Computed values

| Crystal | Theory | Shortest Ru-Ru bond length at the adsorbate/surface interface [Å] | d(C_ads–Ru_surf), shortest [Å] | Ruthenium–carbon bond length in the adsorbate [Å] | Longest C-C bond length in the adsorbate [Å] |
|---|---|---|---|---|---|
| Ru–(cyclic CCHCHCHCHCH) fragment on the Ru(0001) surface | rev-vdW-DF2 | 2.34 | 2.20 | 2.00 | 1.47 |